hybrid DFT (HSE06) gives BaCaSn [Pnma] a calculated E_g^dir of 0.67 eV and a calculated band-gap energy (incl. SOC) of 0.56 eV.
DFT (r2SCAN) gives Na3BrCl2 [P-3m1] a bulk modulus B of 26 GPa.
r2SCAN+rVV10 predicts that Li3InBi2 [P-3m1] has an E_f of -0.38 eV/atom.
the study of adsorption in the RPA (on RPBE's orbitals and structures) predicts that a (10-14)-oriented surface of Zr2CN [R-3m] has a RPA energy of atop CO relative to its most stable non-atop site of 0.33 eV.
r2SCAN+rVV10 predicts that the (100) surface of Y6Al2N [Fm-3m] has a surface energy per unit area of 1.20 J m⁻².
DFT (r2SCAN) gives CaLa2GeO6 [P21/c] a net spin moment of 0.00 μ_B/atom.
DFT (r2SCAN) gives the (041) surface of CaIrSn2 [Cmcm] an E_vac − E_F of 3.69 eV.
DFT (r2SCAN) predicts that ScZr3N4 [Pm-3m] has an E_f of -2.03 eV/atom.